Q: What does SevenNet-0+D3(BJ) (machine-learned potential) give for tetragonal SiO2 (No. 141)?
A: The total energy with respect to the P41212 structure is 170.1 meV/atom.